When Ni$_{2}$P$_{2}$Sm [Fmmm] (+3% biaxial strain in the (001) plane) is calculated with HSE06, the calculated E$_{gap}$ is 0.00 eV.